Computed values

Task: estimate the HSE06 ΔSCF on r²SCAN+rVV10 geometries result for a surface O atom (bonded to Si, and to Hf of the adsorbate; 0.4 Å below the adsorbate-free surface's top heavy atom) beside the adsorbed product of the step O-H* + Hf(NEtMe)4 → O-Hf(NEtMe)3* + HNEtMe on silanol-terminated SiO2 (α-cristobalite, (101) face) with 4.9 single ≡Si–OH sites per nm² (adsorbed at a surface density of 0.61 × 10¹⁴ per cm²) (remark: its lab check passed, but had no case like this; the product may have lower forms).
Answer: BE(O 1s) relative to E_vac of the surface prior to adsorption (single-line experimental calibration) 536.31 eV and O 1s BE shift from the substrate signal -1.64 eV